First-principles data

La2YO3 (P-3m1), -2.4% biaxial strain in the (0001) plane by MACE-MPA-0 (machine-learned potential) => lowest zone-center optical phonon frequency (negative if imaginary) 97.07 cm⁻¹
ordered PbS0.25Se0.5Te0.25 (P4/mmm, tetragonal) by DFT-PBEsol => ΔHf -0.47 eV per atom
Cu2ZnSnS3Se (P1, triclinic), -1% uniaxial strain parallel to [010] by evGW@r2SCAN => computed direct band gap 0.622 eV
Ag2SOH2 (Pmn21) by B3LYP => computed E_gap 2.25 eV
InRh2Si (P4/mmm, tetragonal) by DFT-PBEsol => Debye temperature (elastic) 333.1 K
SrCuO6I (P312, trigonal), +1.5% uniaxial deformation along [1-100], cell otherwise fixed by HISS (remark: without LO-TO splitting) => top zone-centre optical mode 771 cm⁻¹
HfPdCuSn2 (I-4m2, tetragonal) by DFT-PBEsol => ΔHf -0.15 eV per atom
ZrHfAlC (P-3m1, trigonal) by MACE-MPA-0 (machine-learned potential) => incompressibility 137 GPa